PtBi₂Se [R-3m, #166] was studied in AM05, where its density of states N(E) averaged over approximately EF ± 0.4 eV equals 0.483 states/eV per atom.